HSE06 run on wurtzite AlN co-doped with Ca (4.17% of cation sites) and Si (4.17% of cation sites), zero pressure, one Al44Ca2Si2N48 SQS finished: ε11^S (static, ⊥ c) = 7.96, ε∥(0) for E ∥ c at fixed strain = 9.43
r2SCAN run on Lu-substituted wurtzite Al0.67Sc0.33N (4.17% cation-site substitution), zero pressure, one Al30Sc16Lu2N48 SQS finished: ε11^S (static, ⊥ c) = 9.65, ε∥(0) for E ∥ c at fixed strain = 13.35